Computed values

[transition-state theory on ωB97M-V//r²SCAN+rVV10] H-terminated Ge(001)-(2×1) except at the reaction site, reaction Ga(CH3)2* + H* → GaCH3* + CH4(g) (elimination from an adsorbed fragment; the group's CH3 leaves with the other site's H) at neighbouring atoms of two dimers in one row (Ge-Ga(CH3)2 and Ge-H), periodic surface cell, 2.56 nm² (remark: not checked against measurements): log10 of the rate constant of crossing the barrier in s⁻¹ (300 °C) = -4.6, log10 of the rate constant of crossing the barrier in s⁻¹ (400 °C) = -2.0, log10 of the rate constant of crossing the barrier in s⁻¹ (500 °C) = -0.1
[transition-state theory on ωB97M-V//r²SCAN+rVV10] amorphous SiO₂ with an OH coverage of 4.1 nm⁻², etch step (*O)2SiF(OH) + HF(g) + H2O(g) → (*O)SiF2(OH) + *OH + H2O(g) (HF breaking the Si-O back bond, with H2O as the proton's relay), Si site with initial d(Si–F) = 1.59 Å and d(Si–O) = 1.59, 1.61, 1.63 Å, 1.45 nm² supercell (remark: r2SCAN+rVV10 missed its lab check on barriers; one patch of a glass that a learned potential made; one site of one small amorphous model; the products lie above the transition state; the reference surface relaxed to a lower form; the surface is metastable, as it has a lower form): log10 of the rate constant of crossing the barrier in s⁻¹ (from an intermediate, 25 °C) = 8.1, log10 of the rate constant of crossing the barrier in s⁻¹ (from an intermediate, 250 °C) = 10.8, log10 of the rate constant of crossing the barrier in s⁻¹ (from an intermediate, 600 °C) = 12.3
[transition-state theory on HSE06-D3(BJ)//r²SCAN+rVV10] Cl-covered Si(001)-2×1, reaction GeH2(g) + Cl* → GeH2Cl* (insertion in a surface bond) at a surface Ge atom next to Ge, 2.36 nm² cell (remark: not checked against measurements; a barrierless path may exist): log10 of the rate constant of crossing the barrier in s⁻¹ (from the adsorbed state, 1000 °C) = 12.1
[transition-state theory on rev-vdW-DF2//r²SCAN+rVV10] otherwise clean Si(001)-2×1, reaction CH3* → CH2* + H* (decomposition of an adsorbed fragment; the group's H moves to a surface Si atom that is two bonds from its site, and its C atom bonds to a surface Si atom that is bonded to its site) at the two atoms of one dimer (Si-CH3 and Si-H), 2.36 nm² cell (remark: r2SCAN+rVV10 missed its lab check on barriers; a bare dimer is flat rather than buckled in some state; a state with two lone dangling bonds may have a lower, spin-polarized form): log10 of the rate constant of crossing the barrier in s⁻¹ (400 °C) = -1.8, log10 of the rate constant of crossing the barrier in s⁻¹ (600 °C) = 1.6, log10 of the rate constant of crossing the barrier in s⁻¹ (800 °C) = 3.7, log10 of the rate constant of crossing the barrier in s⁻¹ (1000 °C) = 5.2
[transition-state theory on rev-vdW-DF2//r²SCAN+rVV10] bare Mo(110) surface, reaction H2O → OH* + H* (dissociative adsorption), periodic surface cell, 1.12 nm² (remark: r2SCAN+rVV10 missed its lab check on barriers): log10 of the rate constant of crossing the barrier in s⁻¹ (from the adsorbed state, 100 °C) = 9.6, log10 of the rate constant of crossing the barrier in s⁻¹ (from the adsorbed state, 200 °C) = 10.1, log10 of the rate constant of crossing the barrier in s⁻¹ (from the adsorbed state, 300 °C) = 10.5, log10 of the rate constant of crossing the barrier in s⁻¹ (from the adsorbed state, 400 °C) = 10.7
[transition-state theory on RPBE//r²SCAN+rVV10] otherwise clean Si(001)-2×1, with one P atom in the nearest like top site that isn't bonded to the site, reaction H* + H* → H2(g) (recombinative desorption) at the two atoms of one dimer (Si-H and Si-H), 2.36 nm² cell (remark: r2SCAN+rVV10 missed its lab check on barriers): log10 of the rate constant of crossing the barrier in s⁻¹ (400 °C) = -4.2, log10 of the rate constant of crossing the barrier in s⁻¹ (600 °C) = -0.2, log10 of the rate constant of crossing the barrier in s⁻¹ (800 °C) = 2.4, log10 of the rate constant of crossing the barrier in s⁻¹ (1000 °C) = 4.2
[transition-state theory on HSE06-D3(BJ)//r²SCAN+rVV10] monoclinic ZrO₂(1̄11) ALD starting surface with 4.5 bridging hydroxyls (OH) per nm², reaction O-H* + AlMe2Cl → O-AlMeCl* + CH4 (first ligand exchange), periodic surface cell, 1.33 nm² (remark: r2SCAN+rVV10 missed its lab check on barriers; a lower path may exist): log10 of the rate constant of crossing the barrier in s⁻¹ (from the adsorbed state, 100 °C) = 5.5, log10 of the rate constant of crossing the barrier in s⁻¹ (from the adsorbed state, 200 °C) = 7.1, log10 of the rate constant of crossing the barrier in s⁻¹ (from the adsorbed state, 300 °C) = 8.2, log10 of the rate constant of crossing the barrier in s⁻¹ (from the adsorbed state, 400 °C) = 8.9
[transition-state theory on HSE06-D3(BJ)//r²SCAN+rVV10] α-Al₂O₃(0001), hydroxylated, 15.3 bridging OH groups/nm², reaction OH* + aniline → NHPh* + H2O (surface group's replacement), periodic surface cell, 1.37 nm² (remark: not checked against measurements; a higher saddle may lie on the way; a lower path may exist; the product isn't quite the equation's; the products lie above the transition state): log10 of the rate constant of crossing the barrier in s⁻¹ (from the adsorbed state, 100 °C) = -25.4, log10 of the rate constant of crossing the barrier in s⁻¹ (from the adsorbed state, 200 °C) = -17.2, log10 of the rate constant of crossing the barrier in s⁻¹ (from the adsorbed state, 300 °C) = -11.9, log10 of the rate constant of crossing the barrier in s⁻¹ (from the adsorbed state, 400 °C) = -8.1
[transition-state theory on r²SCAN+rVV10] H-covered 4H-SiC(0001) with bilayer steps, reaction H* + H* → H2(g) (recombinative desorption) at an atom of a step's edge and the lower terrace's nearest (C-H and Si-H), 2.62 nm² cell (remark: this method missed its lab check on barriers): log10 of the rate constant of crossing the barrier in s⁻¹ (1100 °C) = 1.4, log10 of the rate constant of crossing the barrier in s⁻¹ (1350 °C) = 3.5, log10 of the rate constant of crossing the barrier in s⁻¹ (1600 °C) = 5.1
[transition-state theory on ωB97M-V//r²SCAN+rVV10] AlN(10-10), with one NH2 on each top Al and one H on each top N, reaction N-H* + HfCl4 → N-HfCl3* + HCl (first ligand exchange), 0.93 nm² cell (remark: r2SCAN+rVV10 missed its lab check on barriers; other bonds change too; the products lie above the transition state): log10 of the rate constant of crossing the barrier in s⁻¹ (from the adsorbed state, 100 °C) = 0.0, log10 of the rate constant of crossing the barrier in s⁻¹ (from the adsorbed state, 200 °C) = 2.6, log10 of the rate constant of crossing the barrier in s⁻¹ (from the adsorbed state, 300 °C) = 4.3, log10 of the rate constant of crossing the barrier in s⁻¹ (from the adsorbed state, 400 °C) = 5.5
[transition-state theory on rev-vdW-DF2//r²SCAN+rVV10] H-covered Si(001)-2×1, with one Sb atom as the first atom's partner in its dimer, reaction H* + H* → H2(g) (recombinative desorption) at neighbouring atoms of two dimers in one row (Si-H and Si-H), no H on Sb, 2.36 nm² cell (remark: r2SCAN+rVV10 missed its lab check on barriers): log10 of the rate constant of crossing the barrier in s⁻¹ (400 °C) = -1.3, log10 of the rate constant of crossing the barrier in s⁻¹ (600 °C) = 2.2, log10 of the rate constant of crossing the barrier in s⁻¹ (800 °C) = 4.5, log10 of the rate constant of crossing the barrier in s⁻¹ (1000 °C) = 6.0
[transition-state theory on RPBE//r²SCAN+rVV10] hydroxylated (1̄11) surface of monoclinic HfO₂, bearing 2.3 terminal and 2.3 bridging OH groups per square nanometre, reaction O-H* + SiMe3Cl → O-SiMe3* + HCl (first ligand exchange), periodic surface cell, 1.31 nm² (remark: r2SCAN+rVV10 missed its lab check on barriers; a lower path may exist; the saddle may be that of another motion): log10 of the rate constant of crossing the barrier in s⁻¹ (from an intermediate, 100 °C) = 2.9
[transition-state theory on r²SCAN+rVV10] a-HfF₄, ligand transfer F* + Hacac → acac* + HF, which hands acac to a top Hf atom (originally bonded to 6 F), 1.39 nm^2 surface supercell (remark: this method missed its lab check on barriers; a higher saddle may lie on the way; one site of one small amorphous model; the products lie above the transition state): log10 of the rate constant of crossing the barrier in s⁻¹ (from the adsorbed state, 150 °C) = 4.5, log10 of the rate constant of crossing the barrier in s⁻¹ (from the adsorbed state, 250 °C) = 6.0, log10 of the rate constant of crossing the barrier in s⁻¹ (from the adsorbed state, 350 °C) = 7.0
[transition-state theory on HSE06-D3(BJ)//r²SCAN+rVV10] otherwise H-covered GaN(0001)-2×2 with N adatoms, reaction NH2* + H* → NH3(g) (recombinative desorption) at an adatom and the nearest rest atom (N-H and Ga-NH2), 1.05 nm² cell (remark: r2SCAN+rVV10 missed its lab check on barriers; the products lie above the transition state): log10 of the rate constant of crossing the barrier in s⁻¹ (700 °C) = 2.9, log10 of the rate constant of crossing the barrier in s⁻¹ (900 °C) = 4.6, log10 of the rate constant of crossing the barrier in s⁻¹ (1100 °C) = 5.7
[transition-state theory on r²SCAN+rVV10] NH₂/NH-terminated β-Si₃N₄(0001) (6.0 and 6.0 nm⁻², respectively), etch step (*N)2(*NH)SiF + H2O(g) + H2O(g) → (*N)2SiF(OH)···*NH2 + H2O(g) (H2O adding across the Si-N back bond (to *NH), with a second H2O as the proton's relay), 1.50 nm^2 surface supercell (remark: this method missed its lab check on barriers; a lower path may exist): log10 of the rate constant of crossing the barrier in s⁻¹ (from the adsorbed state, 25 °C) = -16.1, log10 of the rate constant of crossing the barrier in s⁻¹ (from the adsorbed state, 250 °C) = -4.3, log10 of the rate constant of crossing the barrier in s⁻¹ (from the adsorbed state, 600 °C) = 1.9
[transition-state theory on rev-vdW-DF2//r²SCAN+rVV10] hydroxylated wurtzite ZnO(0001) (5.6 bridging OH nm⁻²), reaction O-H* + ZrCp(NMe2)3 → O-Zr(C5H5)(NMe2)2* + HNMe2 (first ligand exchange), periodic surface cell, 1.08 nm² (remark: r2SCAN+rVV10 missed its lab check on barriers; other bonds change too; the polar slab has an unscreened field): log10 of the rate constant of crossing the barrier in s⁻¹ (from the adsorbed state, 100 °C) = 10.1, log10 of the rate constant of crossing the barrier in s⁻¹ (from the adsorbed state, 200 °C) = 10.6, log10 of the rate constant of crossing the barrier in s⁻¹ (from the adsorbed state, 300 °C) = 11.0, log10 of the rate constant of crossing the barrier in s⁻¹ (from the adsorbed state, 400 °C) = 11.2
[transition-state theory on rev-vdW-DF2//r²SCAN+rVV10] W(110) with 3.5 O per nm² on its terrace, etch step *WO + *O → WO2(g) (the W is an adatom, and takes O from the terrace), 1.13 nm² cell (remark: not checked against measurements; the products lie above the transition state): log10 of the rate constant of crossing the barrier in s⁻¹ (25 °C) = 4.5, log10 of the rate constant of crossing the barrier in s⁻¹ (250 °C) = 8.2, log10 of the rate constant of crossing the barrier in s⁻¹ (600 °C) = 10.1
[transition-state theory on rev-vdW-DF2//r²SCAN+rVV10] Cu(100) with its terrace covered by 1.0 F per nm², etch step *CuF + *F → CuF2(g) (the Cu is an adatom, and takes F from the terrace), 1.01 nm^2 surface supercell (remark: not checked against measurements; a higher saddle may lie on the way; the products lie above the transition state): log10 of the rate constant of crossing the barrier in s⁻¹ (25 °C) = 9.4, log10 of the rate constant of crossing the barrier in s⁻¹ (250 °C) = 10.9, log10 of the rate constant of crossing the barrier in s⁻¹ (600 °C) = 11.7
[transition-state theory on HSE06-D3(BJ)//r²SCAN+rVV10] otherwise unpassivated In₀.₂₅Ga₀.₇₅N(101̄0) surface, reaction H* + H* → H2(g) (recombinative desorption) at two bonded surface atoms (Ga-H and N-H), periodic surface cell, 1.39 nm² (remark: r2SCAN+rVV10 missed its lab check on barriers; one random arrangement of the alloy): log10 of the rate constant of crossing the barrier in s⁻¹ (700 °C) = 1.2, log10 of the rate constant of crossing the barrier in s⁻¹ (900 °C) = 3.3, log10 of the rate constant of crossing the barrier in s⁻¹ (1100 °C) = 4.8
[transition-state theory on rev-vdW-DF2//r²SCAN+rVV10] fluorinated anatase TiO2(101), with 10.3 F per nm², ligand transfer F* + Si(CH3)4 → CH3* + SiF(CH3)3, which hands CH3 to a top Ti atom (originally bonded to 4 O and 2 F), 1.16 nm² cell (remark: r2SCAN+rVV10 missed its lab check on barriers): log10 of the rate constant of crossing the barrier in s⁻¹ (from the adsorbed state, 150 °C) = -11.9, log10 of the rate constant of crossing the barrier in s⁻¹ (from the adsorbed state, 250 °C) = -7.4, log10 of the rate constant of crossing the barrier in s⁻¹ (from the adsorbed state, 350 °C) = -4.3
[transition-state theory on r²SCAN+rVV10] H/GaN(0001), with the reaction site excluded from the H coverage, reaction CH3* + H* → CH4(g) (recombinative desorption) at two neighbouring top atoms (In-CH3 and Ga-H), 3/4 ML H, 1.05 nm² supercell (remark: this method missed its lab check on barriers): log10 of the rate constant of crossing the barrier in s⁻¹ (700 °C) = -0.3, log10 of the rate constant of crossing the barrier in s⁻¹ (900 °C) = 1.9, log10 of the rate constant of crossing the barrier in s⁻¹ (1100 °C) = 3.5
[transition-state theory on ωB97M-V//r²SCAN+rVV10] H/GaN(0001), with the reaction site excluded from the H coverage, reaction NH3(g) + CH3* → NH2* + CH4(g) (exchange with a surface group; the molecule's H atom bonds to the surface group's C atom, and the rest of the molecule stays on the surface) at a surface Sc atom next to Ga, 3/4 ML H, with an H-terminated Ga neighbour, 1.05 nm² supercell (remark: not checked against measurements): log10 of the rate constant of crossing the barrier in s⁻¹ (from the adsorbed state, 700 °C) = 9.7, log10 of the rate constant of crossing the barrier in s⁻¹ (from the adsorbed state, 900 °C) = 10.1, log10 of the rate constant of crossing the barrier in s⁻¹ (from the adsorbed state, 1100 °C) = 10.5
[transition-state theory on HSE06-D3(BJ)//r²SCAN+rVV10] H-terminated Si(001)-(2×1) except at the reaction site, reaction Ge2H6(g) → GeH3* + GeH3* (dissociative adsorption; GeH3 goes to the Ga atom and GeH3 to the Si atom) at the two atoms of one dimer (bare Si and bare Ga), periodic surface cell, 2.36 nm² (remark: r2SCAN+rVV10 missed its lab check on barriers): log10 of the rate constant of crossing the barrier in s⁻¹ (from the adsorbed state, 800 °C) = 9.7, log10 of the rate constant of crossing the barrier in s⁻¹ (from the adsorbed state, 1000 °C) = 10.3
[transition-state theory on r²SCAN+rVV10] Ru(0001) with 4.0 Cl per nm² on its terrace, etch step *RuO + *Cl → RuOCl(g) (the Ru is an adatom, and takes Cl from the terrace), 1.01 nm² cell (remark: not checked against measurements; a higher saddle may lie on the way; the products lie above the transition state): log10 of the rate constant of crossing the barrier in s⁻¹ (25 °C) = 5.8, log10 of the rate constant of crossing the barrier in s⁻¹ (250 °C) = 8.7, log10 of the rate constant of crossing the barrier in s⁻¹ (600 °C) = 10.3